DFT results

B2GP-PLYP-D3(BJ)//ωB97X-D3(BJ) run on dissociative ionization of gas-phase MoF2Cl by electron impact to give MoFCl⁺ + F + 2e⁻ (remark: not checked against measurements) finished: thermochemical threshold Eth(0 K) = 14.00 eV